DFT results

With DFT (PBE), we obtain for a (110) slab of CsRbSnBr₆ in F-43m (15.7 Å film) a mean distance to the nearest neighbour of 2.899 Å, a distance between the film's outermost nuclei of 15.37 Å and a shortest distance between two atoms of 2.625 Å. Calculations on the (100) surface of TaNbO5 in Pmn21 (3.9 Å film) with DFT (PBE) yield a mean distance to the nearest neighbour of 1.857 Å, a distance between the film's outermost nuclei of 2.244 Å and a shortest distance between two atoms of 1.828 Å.